Calculated properties

polycrystalline fcc copper wire with 1 nm of insulating liner, trench twice as deep as wide, 295 K, diffuse walls, no grain boundaries; r2SCAN + a Boltzmann-Landauer line model (remark: not checked against measurements; some of the line model's inputs missed their lab checks); line resistance (12 nm trench width) 269 Ω/μm
polycrystalline fluorite CoSi2 interconnect line with a 1 nm nonconducting liner, trench twice as deep as wide, 295 K, diffuse walls, grain length a third of the conductor's width; r2SCAN + a Boltzmann-Landauer line model (remark: not checked against measurements; some of the line model's inputs missed their lab checks; the grain boundaries' resistance may not be converged; a grain boundary is taken without spin, though a magnetic state lies lower; the grain boundaries' resistance may depend on the cell); line resistance (12 nm trench width) 3720 Ω/μm
polycrystalline NiSi (MnP structure) interconnect line with a 1 nm insulating liner, trench twice as deep as wide, 295 K, diffuse walls, grain length a third of the conductor's width; PBEsol + a Boltzmann-Landauer line model (remark: not checked against measurements; some of the line model's inputs missed their lab checks; the grain boundaries' resistance may not be converged; the grain boundaries' resistance may depend on the cell); line resistance (12 nm trench width) 3450 Ω/μm
polycrystalline fcc Al interconnect line with no liner, trench twice as deep as wide, 295 K, diffuse walls, grains as long as the conductor is wide; r2SCAN + a Boltzmann-Landauer line model (remark: not checked against measurements; some of the line model's inputs missed their lab checks); line resistance (8 nm trench width) 925 Ω/μm; line resistance (10 nm trench width) 495 Ω/μm; line resistance (15 nm trench width) 163 Ω/μm; line resistance (20 nm trench width) 75.1 Ω/μm; line resistance (50 nm trench width) 7.31 Ω/μm
polycrystalline fluorite NiSi2 interconnect line with a 0.5 nm nonconducting liner, trench twice as deep as wide, 295 K, diffuse walls, grains as long as the conductor is wide; PBEsol + a Boltzmann-Landauer line model (remark: not checked against measurements; some of the line model's inputs missed their lab checks; the grain boundaries' resistance may not be converged); line resistance (8 nm trench width) 6520 Ω/μm; line resistance (10 nm trench width) 3280 Ω/μm; line resistance (15 nm trench width) 989 Ω/μm; line resistance (20 nm trench width) 438 Ω/μm; line resistance (50 nm trench width) 39.6 Ω/μm
a polycrystalline CsCl-type IrAl interconnect line with a 1 nm nonconducting liner, trench twice as deep as wide, 295 K, diffuse walls, grain length a third of the conductor's width; PBEsol + a Boltzmann-Landauer line model (remark: not checked against measurements; some of the line model's inputs missed their lab checks; the grain boundaries' resistance may not be converged); line resistance (12 nm trench width) 10800 Ω/μm
polycrystalline fcc Ag interconnect line with no liner, trench twice as deep as wide, 295 K, diffuse walls, grains as long as the conductor is wide; r2SCAN + a Boltzmann-Landauer line model (remark: not checked against measurements; some of the line model's inputs missed their lab checks; the grain boundaries' resistance may not be converged; the grain boundaries' resistance may depend on the cell); line resistance (8 nm trench width) 909 Ω/μm; line resistance (10 nm trench width) 484 Ω/μm; line resistance (15 nm trench width) 156 Ω/μm; line resistance (20 nm trench width) 71.3 Ω/μm; line resistance (50 nm trench width) 6.56 Ω/μm
polycrystalline fcc gold wire with 2 nm of insulating liner, trench twice as deep as wide, 295 K, diffuse walls, grains as long as the conductor is wide; LAK + a Boltzmann-Landauer line model (remark: not checked against measurements; some of the line model's inputs missed their lab checks; the functionals differ widely on the bulk resistivity; the grain boundaries' resistance may not be converged; the grain boundaries' resistance may depend on the cell); line resistance (10 nm trench width) 1650 Ω/μm; line resistance (15 nm trench width) 394 Ω/μm; line resistance (20 nm trench width) 162 Ω/μm; line resistance (50 nm trench width) 14.3 Ω/μm
polycrystalline C11b MoSi2 interconnect line with a 1 nm nonconducting liner, trench twice as deep as wide, 295 K, diffuse walls, grains as long as the conductor is wide; PBEsol + a Boltzmann-Landauer line model (remark: not checked against measurements; some of the line model's inputs missed their lab checks; the grain boundaries' resistance may depend on the cell; the grain boundaries' resistance may not be converged); line resistance (8 nm trench width) 54400 Ω/μm; line resistance (10 nm trench width) 24500 Ω/μm; line resistance (15 nm trench width) 6250 Ω/μm; line resistance (20 nm trench width) 2490 Ω/μm; line resistance (50 nm trench width) 158 Ω/μm; line resistance (12 nm trench width) 13100 Ω/μm
polycrystalline hcp Ru interconnect line with a 1 nm nonconducting liner, trench twice as deep as wide, 295 K, diffuse walls, grain length three times the conductor's width; r2SCAN + a Boltzmann-Landauer line model (remark: not checked against measurements; some of the line model's inputs missed their lab checks; the functionals differ widely on the bulk resistivity; the grain boundaries' resistance may not be converged); line resistance (12 nm trench width) 535 Ω/μm
a polycrystalline C11b WSi2 interconnect line with a 2 nm nonconducting liner, trench twice as deep as wide, 295 K, diffuse walls, grains as long as the conductor is wide; LAK + a Boltzmann-Landauer line model (remark: not checked against measurements; some of the line model's inputs missed their lab checks; the grain boundaries' resistance may depend on the cell; the grain boundaries' resistance may not be converged; another form of a grain boundary would change it); line resistance (10 nm trench width) 35400 Ω/μm; line resistance (15 nm trench width) 7000 Ω/μm; line resistance (20 nm trench width) 2500 Ω/μm; line resistance (50 nm trench width) 133 Ω/μm
polycrystalline C54 TiSi2 interconnect line with a 2 nm nonconducting liner, trench twice as deep as wide, 295 K, diffuse walls, grains as long as the conductor is wide; LAK + a Boltzmann-Landauer line model (remark: not checked against measurements; some of the line model's inputs missed their lab checks); line resistance (10 nm trench width) 5330 Ω/μm; line resistance (15 nm trench width) 1180 Ω/μm; line resistance (20 nm trench width) 465 Ω/μm; line resistance (50 nm trench width) 36.6 Ω/μm